Calculated properties

* MgZnO2 (space group I41/amd): the RPA on two polymorphs (on r²SCAN's orbitals) ΔE_RPA (this structure minus the other) 0.0 meV per atom
* half-Heusler ZrNiGe (space group F-43m): the RPA on two polymorphs (on r²SCAN's orbitals) ΔE_RPA (this structure minus the other) 15 meV per atom
* L12 VIr₃: the RPA on two polymorphs (on r²SCAN's orbitals) ΔE_RPA (this structure minus the other) 17 meV per atom
* Al₂Si₂O₇ (space group P1̄): the RPA on two polymorphs (on r²SCAN's orbitals) ΔE_RPA (this structure minus the other) 99 meV per atom